{"formula": "TiMo6Mn", "sg": "R-3m", "xc": "DFT-r2SCAN", "modulus of elasticity in shear [GPa]": 94, "modulus of elasticity in tension [GPa]": 246}
{"formula": "Be2AlO2N", "sg": "P-3m1", "xc": "DFT-r2SCAN", "modulus of elasticity in shear [GPa]": 181, "modulus of elasticity in tension [GPa]": 431}
{"formula": "GeV2O4", "sg": "Fd-3m", "xc": "DFT-r2SCAN", "modulus of elasticity in shear [GPa]": 78, "modulus of elasticity in tension [GPa]": 207}
{"formula": "CuTaO3", "sg": "R-3c", "xc": "r2SCAN+rVV10", "modulus of elasticity in shear [GPa]": 72, "modulus of elasticity in tension [GPa]": 197}